r2SCAN run on ScTi2 in No. 63 finished: bulk modulus = 82 GPa
r2SCAN run on Sr2ScZrO6 in No. 14 finished: volume = 13.8 Å³/atom